Calculated properties

formula, space group, theory, calculated least direct gap [eV]
InOCl, P4/nmm, r2SCAN, 2.11
InLaTe₂, R3̄m, HSE06, 1.57
Pb₂BrF₃, P3̄m1, HSE06, 5.03
Bi2Mg3Cl12, P312, HSE06, 4.69